Computed values

Calculations on PbGe7 (Pmm2) with GFN1-xTB (tight binding) (remark: without LO-TO splitting) yield a maximum zone-center phonon frequency (no LO-TO splitting) of 224 cm⁻¹.

Calculations on scheelite SrWO4 (I41/a) (-1.6% uniaxial strain along [110]) with r²SCAN yield an E_strained − E_unstrained of 1.311 meV atom⁻¹ and a uniaxial normal stress (compression negative) of -1.790 GPa.

With r²SCAN, we obtain for HgMg3Se8Zn4 (P3m1) a density of 4.866 g cm⁻³, a mean nearest-neighbor separation of 2.496 angstrom, an a of 4.119 angstrom, a c lattice constant of 27.10 angstrom and a mean bond length between the Se site and its 4 nearest neighbours of 2.530 angstrom.

Calculations on IrRuW2 (Cmmm) with HSE06 yield an average DOS within approximately ±0.2 eV of the Fermi level of 0.588 states/eV per atom.

Calculations on CdCu2S2SiTe2 (Fmm2) with r²SCAN yield a formation energy of -0.39 eV per atom.

With vdW-DF3-opt1, we obtain for Al2Ru3W (P4/mmm) (biaxially strained by -2% in the (100) plane) an average DOS within approximately ±0.2 eV of the Fermi level of 0.486 states/eV per atom.

Calculations on CaGeLa2O (P4/mmm) with r²SCAN yield a density of 5.748 g cm⁻³, a mean nearest-neighbor separation of 2.623 angstrom, an a of 5.010 angstrom, a c lattice constant of 4.679 angstrom and a mean bond length between the Ge site and its 12 nearest neighbours of 3.466 angstrom.

Calculations on Cu2ZnSiSe4 (Pmn21) with HSE06 yield a calculated band gap of 1.69 eV. When it is measured, the band gap is 2.15 eV (wurtz-stannite, indirect, E perpendicular to c, extrapolated to 0 K).

With LDA, we obtain for Ca2MgPd2 (Immm) (biaxially strained by +0.8% in the (001) plane) a volume per atom of 21.3 A^3/atom.

With GGA-PBEsol, we obtain for Cs3Li3P2 (R-3m) a calculated E_g^dir of 1.641 eV.

Calculations on Ga3La2Y (P4/mmm) with LDA yield a volume per atom of 23.9 A^3/atom.

Calculations on Cs2H5KOZr (I4mm) with GGA-PBEsol yield a calculated band gap of 1.58 eV.

Calculations on HgSeTe2Zn2 (Imm2) (uniaxial strain ε = +0.5% along [010]) with r²SCAN yield an E_strained − E_unstrained of 0.131 meV atom⁻¹ and a uniaxial normal stress (compression negative) of 0.291 GPa.

Calculations on AlPtSr2 (R3m) (uniaxially strained by +2% along [11-20], zero transverse strain) with HSE06 yield an average DOS within approximately ±0.2 eV of the Fermi level of 0.672 states/eV per atom, a Fermi-surface average of v_F of 5.300 10⁵ m/s, an E_strained − E_unstrained of 2.680 meV atom⁻¹ and a uniaxial normal stress (compression negative) of 1.105 GPa.

With WC, we obtain for AlF6Li2Na (R-3) a formation energy of -3.15 eV per atom.

Calculations on B1 zirconium nitride (biaxially strained by +1.6% in the (110) plane) with GGA-PBEsol yield an electron-phonon coupling parameter of 0.721 and an electron mean free path λ (300 K) of 5.630 nm. When unstrained ZrN (Fm-3m) is measured, the electron–phonon coupling constant is 0.67.